According to DFT-r2SCAN, a C vacancy in a stack of amorphous HfO2 between Ti3AlC(001) electrodes (N = 7.2×10¹³ cm⁻², inside the electrode at 2.0 Å from interface 1, first shell of 6 Ti) (remark: one site in one model; the oxide holds a little charge at the Fermi level; only its sign was checked against measurements) has a change in electron barrier height, ΔΦB,n (positive = higher EWF) of 0.01 eV. According to DFT-HSE06, interstitial hydrogen in a stack of amorphous HfO2 sandwiched between Ru(0001) electrodes (1.1 Å from the outermost atomic plane of the electrode at interface 1, 10.5×10¹³ cm⁻²) (remark: one site in one model; run without spin; only its sign was checked against measurements) has a change in electron barrier height, ΔΦB,n (positive = higher EWF) of 0.02 eV. According to DFT-PBEsol, N replacing O in the TaN(001) / a-Al2O3 / TaN(001) stack (2.1 Å from the outermost atomic plane of the electrode at interface 1, coordinated by 2 Al and 1 Ta, 8.0×10¹³ cm⁻²) (remark: one site in one model; only its sign was checked against measurements) has a change in electron barrier height, ΔΦB,n (positive = higher EWF) of 0.26 eV. At the DFT-HSE06 level, H replacing O in the TaN(001) / a-HfO2 / TaN(001) stack (1.7 Å from the outermost atomic plane of the electrode at interface 1, coordinated by 3 Hf and 1 Ta, 8.0×10¹³ cm⁻²) (remark: one site in one model; only its sign was checked against measurements) shows a change in electron barrier height, ΔΦB,n (positive = higher EWF) of -0.18 eV. According to DFT-PBEsol, oxygen vacancy in a metal-insulator-metal structure with amorphous Al2O3 and Mo(110) electrodes (1.1 Å from the outermost atomic plane of the electrode at interface 1, coordinated by 1 Al and 3 Mo, 8.9×10¹³ cm⁻²) (remark: one site in one model; only its sign was checked against measurements) has a change in electron barrier height, ΔΦB,n (positive = higher EWF) of 0.06 eV. According to LAK, interstitial O in a stack of monoclinic HfO2(001) between TiN(111) electrodes (0.9 Å from the electrode's outer plane at interface 1, 6.3×10¹³ per cm²) (remark: one site in one model; only its sign was checked against measurements) has a change in electron barrier height, ΔΦB,n (positive = higher EWF) of 0.04 eV. According to DFT-r2SCAN, an O vacancy in a stack of orthorhombic Hf0.5Zr0.5O2 between W(001) electrodes (1.9 Å from the outermost atomic plane of the electrode at interface 2, coordinated by 1 W and 2 Zr, 7.5×10¹³ cm⁻²) (remark: one site in one model; only its sign was checked against measurements) has a change in electron barrier height, ΔΦB,n (positive = higher EWF) of -0.07 eV. At the DFT-HSE06 level, La_Hf in the W(110)/a-HfO2/W(110) stack with 6.2 excess O per nm² (2.7 Å from the electrode's outermost atomic layer at interface 1, bonded to 7 O, 8.8×10¹³ cm⁻²) (remark: one site in one model; includes a wider rearrangement of the stack; another form of the defect shifts it differently; only its sign was checked against measurements) shows a change in electron barrier height, ΔΦB,n (positive = higher EWF) of 0.54 eV. According to DFT-r2SCAN, an interstitial B atom in a stack of amorphous SiO2 between two Ru(0001) electrodes, with 1.1 excess O atoms per nm² (1.4 Å from the outermost atomic plane of the electrode at interface 1, 10.5×10¹³ cm⁻²) (remark: one site in one model; only its sign was checked against measurements) has a change in electron barrier height, ΔΦB,n (positive = higher EWF) of -0.32 eV. At the DFT-r2SCAN level, interstitial O in a stack of orthorhombic Hf0.5Zr0.5O2 between TiN(111) electrodes with 5.6 more O per nm² (1.5 Å from the outermost atomic plane of the electrode at interface 2, 6.3×10¹³ cm⁻²) (remark: one site in one model; the defect moves or rebonds away from this site; the oxide holds a little charge at the Fermi level; only its sign was checked against measurements) shows a change in electron barrier height, ΔΦB,n (positive = higher EWF) of 0.25 eV. At the DFT-r2SCAN level, an interstitial N atom in a stack of amorphous SiO2 between two W(110) electrodes, with 1.8 excess O atoms per nm² (1.3 Å from the outermost atomic plane of the electrode at interface 1, 8.8×10¹³ cm⁻²) (remark: one site in one model; only its sign was checked against measurements) shows a change in electron barrier height, ΔΦB,n (positive = higher EWF) of 0.15 eV. According to DFT-PBEsol, an interstitial C atom in a stack of amorphous SiO2 between two Mo(110) electrodes, with 1.8 excess O atoms per nm² (in the outermost electrode plane at interface 1, 8.9×10¹³ cm⁻²) (remark: one site in one model; includes a wider rearrangement of the stack; only its sign was checked against measurements) has a change in electron barrier height, ΔΦB,n (positive = higher EWF) of -0.10 eV.